At the GFN1-xTB (tight binding) level, the niobium tungsten sulfide NbW3S8 (No. 44) shows a density of states N(E) averaged over approximately EF ± 0.4 eV of 0.356 states/eV per atom.